Formula, Symmetry, Case, Functional, Result, experiment
CuCr2Te4, Fd-3m, spins up-up-down-down, r2SCAN meta-GGA, DOS within ~0.4 eV of EF 0.334 states/eV per atom; maximum atom-resolved spin moment 2.812 Bohr magnetons; energy relative to the ferromagnetically initialized state 98.03 meV per Cr atom, "CuCr2Te4 (spinel, Fd-3m): ordered moment 3.1118 μB (for Cr, 4.2 K, B site)"
tetragonal CoIn8Sc2, P4/mmm, -, GAM, DOS within ~0.4 eV of EF 0.487 states/eV per atom, -
monoclinic F2OV, C2/c, -, r2SCAN meta-GGA, DOS within ~0.4 eV of EF 0.254 states/eV per atom; spin polarization near the Fermi level 99.96 %; maximum atom-resolved spin moment 1.072 Bohr magnetons, -
rhombohedral C2Cr3N5Zr4, R3m, -, DFT (PBEsol), DOS within ~0.4 eV of EF 0.424 states/eV per atom; spin polarization near the Fermi level 24.16 %; maximum atom-resolved spin moment 2.099 Bohr magnetons, -
Fe7Co2Al3, Immm, Immm order with 67% unlike pairs, HSE06 hybrid DFT, DOS within ~0.4 eV of EF 0.353 states/eV per atom; spin polarization near the Fermi level -35.58 %; maximum atom-resolved spin moment 2.946 Bohr magnetons, -
orthorhombic Co2N, Pnnm, -, HSE06 hybrid DFT, DOS within ~0.4 eV of EF 0.414 states/eV per atom, -
monoclinic Bi3La6PSe2, C2/m, -, r2SCAN meta-GGA, DOS within ~0.4 eV of EF 0.381 states/eV per atom; VRH shear modulus G 34.35 GPa; polycrystalline Young's modulus (Hill) 86.64 GPa; Poisson's ratio (Voigt–Reuss–Hill average) 0.261; vL (polycrystal) 3.887 km s⁻¹; polycrystalline transverse sound velocity 2.209 km s⁻¹, -
orthorhombic Ag2Al, Pnma, -, r2SCAN meta-GGA, DOS within ~0.4 eV of EF 0.241 states/eV per atom, -